First-principles data

formula & space group & method & bulk modulus B0 [GPa] \\
\hline
LiMn₂ intermetallic & I4/mmm & r2SCAN & 47 \\